First-principles data

Crystal  Symmetry  System  Method  Result
BiSbSeTe2  -  two-dimensional (2D) nanosheet  r²SCAN  mean distance to the closest neighbouring atom 2.930 Å; geometric thickness (center to center of the outermost atoms) 7.625 Å; lattice constant a 4.264 Å; unit cell dimension b 7.381 Å; mean separation ⟨d⟩ between tellurium and its 3 closest neighbors 3.105 Å; mean separation ⟨d⟩ between selenium and its 3 closest neighbors 2.844 Å
Ag2AuVS4  I-42m  (100) surface, 11.1 Å film  GGA-PBEsol  mean distance to the closest neighbouring atom 2.255 Å; height difference between the highest and lowest nuclei in the film 11.45 Å; minimum interatomic distance 2.099 Å
AlCu3Ti2(100) slab  Cmmm  6.2 Å film  GGA-PBEsol  mean distance to the closest neighbouring atom 2.535 Å; height difference between the highest and lowest nuclei in the film 4.169 Å; minimum interatomic distance 2.464 Å
La3RuIn  -  (10-10) film, about 13 Å thick (on the ordered crystal's own axes), with Y for the outermost La  GGA-PBEsol  mean distance to the closest neighbouring atom 2.879 Å; geometric thickness (center to center of the outermost atoms) 10.93 Å; distance from a substituent to the closest unsubstituted atom of the slab 2.623 Å
TaIrAl  P-62m  (10-10) surface, 19.3 Å film  r²SCAN  mean distance to the closest neighbouring atom 2.626 Å; height difference between the highest and lowest nuclei in the film 17.41 Å; minimum interatomic distance 2.500 Å
N2S2SeY4(010) slab  C2/m  3.8 Å film  HSE  mean distance to the closest neighbouring atom 2.296 Å; height difference between the highest and lowest nuclei in the film 4.329 Å; minimum interatomic distance 2.109 Å
GaNi2V(100) slab  I4/mmm  5.9 Å film  GGA-PBEsol  mean distance to the closest neighbouring atom 2.414 Å; height difference between the highest and lowest nuclei in the film 4.038 Å; minimum interatomic distance 2.370 Å
Hf2ZnC  P63/mmc  (10-10) surface, 5.6 Å film  r²SCAN  mean distance to the closest neighbouring atom 2.276 Å; height difference between the highest and lowest nuclei in the film 4.923 Å; minimum interatomic distance 2.181 Å